Calculated properties

With r2SCAN+rVV10, we obtain for LuScSb2 (100) (space group I4_1/amd) a surface energy of 0.75 J/m2. With DFT-r2SCAN, we obtain for L12 Fe3Ge (111) a surface energy of 1.79 J/m2. Calculations on Ba2ZnO2Te (102) (space group P4/mbm) with DFT-r2SCAN yield a surface energy of 0.53 J/m2. With DFT-r2SCAN, we obtain for Ti3Cu2Ag (001) (space group P4/nmm) a surface energy of 0.96 J/m2. Calculations on Fe2Ti2TeSe (112) (space group P-4m2) (without spin polarization) with r2SCAN+rVV10 yield a surface energy of 1.83 J/m2. With DFT-r2SCAN, we obtain for perovskite calcium tin oxide (001) a surface energy of 1.44 J/m2. With r2SCAN+rVV10, we obtain for Y2PtTe2 (0001) (space group P-3m1) a surface energy of 0.14 J/m2. Calculations on Li4MgCd2ZnTe4Br4 (110) (space group Pmc2_1) with DFT-r2SCAN yield a surface energy of 0.22 J/m2.